Calculated properties

Calculations on initially bare amorphous-phase Al2O3 with 9.9 × 10¹⁴ S atoms/cm² incorporated in place of O (1.11 nm² cell) with HSE06//r²SCAN+rVV10 (remark: a rebuilt layer, which a real surface needn't reach; one patch of a glass that a learned potential made; the slab may be too thin) yield a vacuum-level shift ΔE_vac from the unmodified surface, with the slab-interior potential as reference of 1.90 eV.